Calculated properties

According to r²SCAN, Pd5HgS [P4/mmm] has a modulus of elasticity in shear of 41 GPa and an elastic modulus (E) of 113 GPa. At the r²SCAN level, rhombohedral CoNiSi₄(011̄5) [R3̄m, No. 166] (spin-restricted) shows a specific surface energy of 1.74 J/m². At the r²SCAN level, hexagonal CsKSb [P6₃/mmc, No. 194] shows a clamped-ion permittivity ε∞ computed with the r2SCAN functional of 7.03. According to r2SCAN+rVV10, tetragonal CdPbTe₂ [P4̄2₁m, No. 113] has a net spin moment of 0.00 μ_B/atom. According to r²SCAN, orthorhombic CdO₄Sc₂ [Pnma, No. 62] has a clamped-ion permittivity ε∞ computed with the r2SCAN functional of 4.73. At the Meep, on r2SCAN with the gap of HSE06 level, orthorhombic MgNi₂O₈V₂ [Cmce, No. 64] shows a wire-grid polarisation extinction ratio for 193 nm light of 36.7 dB and a transmittance of the wire-grid polariser at a wavelength of 193 nm of 23 %. At the r²SCAN level, α-ThSi2-type lanthanum disilicide [I4₁/amd, No. 141] shows a spectral bandwidth of optical hyperbolicity of 0.00 eV, a C* (CIE L*C*h) of 6, a L* value of 77, a CIELAB a* of 1, a b* color value (+ yellow, − blue) of 6 and a minimum plasma energy over polarizations of 4.76 eV. According to HSE06+D3, rhombohedral ordered In₀.₅Ga₀.₅Se [R3m, No. 160] has a net spin moment of 0.00 μ_B/atom. According to MPB, on r2SCAN with the gap of HSE06, garnet Li₃Lu₃O₁₂Te₂ has a min. wavelength for anomalous dispersion (negative β2) in a waveguide of 563 nm. At the r²SCAN level, hexagonal Be₂O₈W₃ [P6₃mc, No. 186] shows a modulus of elasticity in shear of 100 GPa and an elastic modulus (E) of 255 GPa. At the r²SCAN level, monoclinic GaI₇S(102) [Pc, No. 7] (remark: may be polar) shows a specific surface energy of 0.11 J/m². At the r2SCAN+rVV10 level, monoclinic B₃FN₂O [P2₁, No. 4] shows a ΔEf of -1.98 eV per atom. According to HSE06, tetragonal BBiCd₂F₄ [I4̄2d, No. 122] has a cell volume per atom of 26.2 Å³ per atom. At the HSE06 level, tetragonal Al₂SiTe [I4̄2d, No. 122] shows a ΔEf of -0.22 eV per atom. According to r2SCAN+U+rVV10, monoclinic Br₈Mn₄Pb₃S₄Sr [Pm, No. 6] has a K0 of 38 GPa. At the HSE06 level, Bi2TeS2 [R3m] shows a theoretical band-gap energy of 1.15 eV. At the HSEsol level, orthorhombic Sc₂S₃ (scandium(III) sulfide) [Cmc2₁, No. 36] shows a theoretical band-gap energy of 2.00 eV. Experimentally, Sc2S3 (Fddd) has a band gap of 2.8 eV. At the r2SCAN+DMFT at 600 K with a fixed double counting, paramagnetic, with an assumed rate for phonons level, Fe3Ag3Au2 [P4/mmm] (double counting: fixed, bands: r2scan, kelvin: 600) shows an electrical resistivity ρ of the paramagnetic phase at 600 K from DMFT of 61 μΩ-cm and a paramagnetic DMFT Seebeck coefficient at 600 K of 0.0 μV/K. According to r²SCAN, trigonal MgN₂SrZn [P3m1, No. 156] has a theoretical band-gap energy of 1.43 eV. At the r2SCAN+rVV10 level, hexagonal GeInPS [P6₃mc, No. 186] shows a crystallographic density Dx of 4.31 g/cc, an energy relative to competing phases of 79 meV per atom and a cohesive energy per atom of 3.64 eV per atom. At the HSE06 level, CsMgF3 [R-3m] shows a theoretical band-gap energy of 9.00 eV. At the r2SCAN+rVV10 level, LiInSeS [R3m] shows a net spin moment of 0.00 μ_B/atom. According to r2SCAN+U, trigonal Al₃Be₁₈CrO₂₄ [P3̄1m, No. 162] has a crystallographic density Dx of 3.30 g/cc and an energy relative to competing phases of 42 meV per atom. According to vdW-DF-cx, rhombohedral Mg₄Sb₂Te [R3̄m, No. 166] has a crystallographic density Dx of 4.24 g/cc and an energy relative to competing phases of 25 meV per atom.